With RPBE ΔSCF on r²SCAN+rVV10 geometries, we obtain for an O atom (bonded to C, and to Ru of the surface; accepting an H bond from O) of intact adsorbed hexafluoroacetylacetone (enol) on uncovered (0001) face of ruthenium (surface concentration Γ = 0.99 nm⁻²) (remark: not checked against measurements) a core-level O 1s binding-energy shift (relative to O bonded to C in gaseous Hhfac, after adding the adsorbate-free surface's work function) of -3.32 eV. Calculations on bis(ethylcyclopentadienyl)ruthenium adsorbed on a full inhibitor layer of pivalic acid (bound by tBuCOOH → C5H9O2* + ½ H2; 3.9 per nm²) on bare TiN(100) (1.78 nm² cell, gas at 10 Pa) with transition-state theory on optB88-vdW//r²SCAN+rVV10 (remark: not checked against measurements; its electronic state is in doubt; the reference layer relaxed to a lower form; with estimated vibrations) yield a log10 of the equilibrium fractional coverage of the molecular (non-dissociated) precursor state at 250 °C, ignoring its reactions of -8.5. Calculations on F on O's site in amorphous InGaZnO4 of low density (5.24 g/cm³) (at an O site originally bonded to Zn at 1.99 Å, Zn at 2.00 Å, In at 2.05 Å, In at 2.16 Å) with HISS (remark: a learned potential made the glass; not checked against measurements; one site in one model; the ion has left its site, so it's more like an interstitial near a neutral vacancy) yield a transition level (1+/1-) below E_c of 0.11 eV. Calculations on the aqueous half-reaction [Cu(OH)(H2O)5]⁺ + e⁻ ⇌ [Cu(OH)(H2O)] + 4 H2O with r²SCAN-D4/SMD//B3LYP-D4 with no outer waters and a literature proton hydration energy (remark: the same calculation in ωB97M-V/SMD missed its lab check; the method's mean absolute error on like measurements is 0.26 V) yield an E⁰ vs. standard hydrogen electrode of 0.18 V. Calculations on Ir adatom on freestanding h-BN monolayer with a B vacancy, biaxially stretched by 2% (at its landing site) with r²SCAN+rVV10 (remark: this method missed its lab check) yield a magnitude of z relative to the sheet midplane of 1.05 Å. With RPBE//r²SCAN+rVV10, we obtain for the reaction C4H11OSi* + H2 → SiMe3(OMe) + H* at a full inhibitor layer of methoxytrimethylsilane (bound by SiMe3(OMe) → SiC4H11O* + ½ H2; 2.6 per nm²) on bare Mo(110) (1.54 nm² cell) (remark: r2SCAN+rVV10 missed its lab check on layers' densities and losses; a barrierless path may exist; a higher saddle may lie on the way; a lower path may exist; the adsorbed molecule has a nearly broken bond; the saddle covers only part of the step) a reaction barrier from the adsorbed state of 0.55 eV. Calculations on vacancy-compensated Ca-doped Pca2₁ HfO2, Ca on 3.12% of cation sites and vacancies on 1.56% of O sites ((111) film, ε_xx = ε_yy = -1%, single SQS cell (Hf31CaO63)) with DFT-PBEsol (remark: not checked against measurements) yield a mean static relative permittivity at constant strain of 21.6, an out-of-plane static dielectric constant at fixed strain of 22.7, a one third of the trace of the optical dielectric tensor of 5.07, an ε_aa(0) at fixed strain, a being the long axis of 19.3, an ε_22(0), electronic plus ionic, at fixed strain of 23.2 and a low-frequency dielectric constant along [001], the polar axis, at constant strain of 22.3. Calculations on the reaction Ta(CH3O)5(g) + 2 SiHCl3(g) → TaSi2(s) + 5 CO(g) + 11/2 H2(g) + 6 HCl(g) with RPBE//rev-vdW-DF2 (remark: this method missed its lab check, putting depositions too far uphill) yield a reaction energy without zero-point or thermal corrections of 13.27 eV, a Δ_rG at 200 °C, p_i = 1 bar for every gas of 2.93 eV, a Δ_rG at 300 °C, p_i = 1 bar for every gas of 1.17 eV and a Δ_rG at 400 °C, p_i = 1 bar for every gas of -0.59 eV. Calculations on a Zn atom (bonded to 4 O; 3.66 Å from the defect) at an O vacancy (charge +2; the missing O was bonded to 1 Ga and 3 Zn; nearest metals Ga at 2.1 Å, Zn at 2.2 Å, Zn at 2.4 Å, Zn at 3.1 Å and Zn at 3.1 Å) in amorphous Ga-Zn oxide (Ga:Zn = 1:2) with HSE06 on r²SCAN geometries (remark: such values missed their lab check; a learned potential made the glass) yield a C_Q(⁶⁷Zn) of 40.4 MHz. Calculations on gaseous MoCp2H2 (name: bis(cyclopentadienyl)dihydridomolybdenum) with binary-encounter-Bethe (BEB) theory on Hartree-Fock orbitals with an ωB97M-V threshold (remark: not checked against measurements; Hartree-Fock's electronic state may differ from DFT's) yield a ⟨σ_ion v⟩ for Maxwellian electrons at kT_e = 2 eV of 2e-15 m³/s, a ⟨σ_ion v⟩ for Maxwellian electrons at kT_e = 3 eV of 1e-14 m³/s, a ⟨σ_ion v⟩ for Maxwellian electrons at kT_e = 5 eV of 5.1e-14 m³/s and a ⟨σ_ion v⟩ for Maxwellian electrons at kT_e = 10 eV of 2.2e-13 m³/s. Calculations on a surface O atom (bonded to Si, and to In of the adsorbate; 0.8 Å below the adsorbate-free surface's top heavy atom) beside reacted InMe3 (split into C2H6In (on O) and CH3 (on Si)) on dried amorphous SiO2, with strained, exposed Si and 1.4 free OH per nm² (coverage 0.69 per nm²) with r²SCAN+rVV10 (remark: one small patch, and a learned potential made the glass; the surface is metastable, as it has a lower form; other products may be lower) yield an oxygen–silicon bond length of 1.58 Å and a d(O–In_ads) of 2.04 Å. With RPBE//rev-vdW-DF2, we obtain for the CH3C(O)CHC(CH2)O* + O* → CH2C(O)CHC(CH2)O* + OH* step on the (211) surface of Rh (remark: the barrier may be too low, as DFT didn't follow the whole path) an E_a relative to separately adsorbed reactants of 1.05 eV.